Computed values

NaNiAl4As2 in R-3m was studied in r²SCAN, where its calculated band gap equals 0.00 eV.

Within r2SCAN, quasi-harmonic to first order, MgCo2O4 in Pnma is found to have a mean linear thermal expansion at 300 K by r2SCAN of 7.1 10⁻⁶/K, a mean linear thermal expansion from 300 to 1000 K by r2SCAN of 9.0 10⁻⁶/K, a mean Grüneisen parameter at 300 K by r2SCAN of 1.42 and a thermal pressure coefficient at 300 K by r2SCAN of 4.82 MPa/K.

The (0001) surface of RbZn2InO4 in R-3m was studied in r²SCAN, where its ionization energy equals 0.98 eV.

orthorhombic SrCa₂Co₃N₃ in No. 47 was studied in Boltzmann equation in r2SCAN (remark: without scattering by spins), where its ratio of the lattice thermal conductivity in r2SCAN at 300 K in the best direction to that in the worst equals 6.4, its lattice thermal conductivity in r2SCAN at 300 K in the worst direction equals 5.83 W/(m K) and its mean lattice thermal conductivity at 300 K by the Boltzmann equation in r2SCAN equals 20.50 W/(m K).

Within r²SCAN, orthorhombic BaAu₂GeS₄ in No. 23 is found to have a shear modulus of 11 GPa and a Young's modulus of 30 GPa.

monoclinic Sm₂GeO₅ in No. 15 was studied in r²SCAN, where its volume equals 14.8 Å³/atom.

Within r²SCAN, γ-BiB₃O₆ is found to have a shear modulus of 68 GPa and a Young's modulus of 155 GPa.

hexagonal PaUTi in No. 194 was studied in r²SCAN, where its energy of formation equals -0.03 eV/atom.

orthorhombic CaWB₄ in No. 55 was studied in r²SCAN, where its energy of formation equals -0.38 eV/atom.

trigonal WMo₂O₆ in No. 162 was studied in r2SCAN+U, where its largest atomic moment equals 1.60 μB, its magnetisation equals 0.00 T and its lead of parallel spins over the best other order equals -377 meV per magnetic atom.

Within HSE06, with a shift set by hand, trigonal CaAl₂C₂ in No. 164 (wavelength: 405, thickness: 400, diameter: 20, bias: 0.8, gap: HSE06, bands: semilocal, shift: 0.2) (remark: with an input set by hand) is found to have a calculated band gap in the photodiode of 1.79 eV.

rhombohedral Co₄Sb₉As₃ in No. 146 was studied in r2SCAN+rVV10, where its volume equals 21.4 Å³/atom.